Calculated properties

| Crystal | System | Method | Remark | Smallest bonded N–Al distance [angstrom] | Longest N–Al bond length [angstrom] |
|---|---|---|---|---|---|
| AlN(10-10) with one OH on each surface Al atom and one H on each surface N atom | surface N atom (bonded to 4 Al; 2.6 Å below the surface's top heavy atom; one of 6 alike) | r²SCAN+rVV10 | the surface is metastable, as it has a lower form | 1.88 | 1.89 |